{"formula": "TS geometry for migration of atomic oxygen into the Ti5Si3(0001) surface terminated by both Si and Ti", "case": "5 O adatoms per cell (10.4 per nm²), the least tightly bound one between its lowest-energy adsorbed and absorbed (up to 2.15 Å deep) states, the rest staying on the surface", "xc": "rev-vdW-DF2", "remark": "the saddle leads to a state with another adatom moved", "largest displacement of a host atom (in the cell, from all its O atoms together) [Å]": 0.78, "strain energy of the host lattice (in the cell, from all its O atoms together) [eV]": 2.40}
{"formula": "atomic phosphorus on Nb(110)", "case": "lowest-energy site at a coverage of 1.6 P/nm²", "xc": "rev-vdW-DF2", "largest displacement of a host atom [Å]": 0.13, "strain energy of the host lattice [eV]": 0.16}
{"formula": "atomic phosphorus on Pt(111)", "case": "lowest-energy site at a coverage of 2.1 P/nm²", "xc": "rev-vdW-DF2", "largest displacement of a host atom [Å]": 0.12, "strain energy of the host lattice [eV]": 0.16}
{"formula": "transition state for diffusion of C into the TiN(100) surface", "case": "C coverage 1.4 × 10¹⁴ cm⁻², lowest-energy adsorption site ↔ lowest-energy subsurface site no deeper than 2.15 Å", "xc": "rev-vdW-DF2", "largest displacement of a host atom [Å]": 1.20, "strain energy of the host lattice [eV]": 3.10}
{"formula": "saddle point for S diffusing into stepped Ir(211)", "case": "1.4 S atoms per nm², between the lowest-energy site up to 2.15 Å below the surface and the lowest-energy site 2.15–4.3 Å below it", "xc": "rev-vdW-DF2", "remark": "the saddle leads to a state with a displaced host atom", "largest displacement of a host atom [Å]": 0.70, "strain energy of the host lattice [eV]": 3.82}
{"formula": "TS geometry for migration of atomic hydrogen into the NiSi(010) surface terminated by both Ni and Si", "case": "axes b < a < c, the most weakly bound atom of an adsorbed layer of 10.4 H atoms/nm² (6 per cell), with the others left on the surface, between its most stable site up to 2.15 Å deep and that 2.15 to 4.3 Å deep", "xc": "rev-vdW-DF2", "largest displacement of a host atom (in the cell, from all its H atoms together) [Å]": 0.30, "strain energy of the host lattice (in the cell, from all its H atoms together) [eV]": 0.60}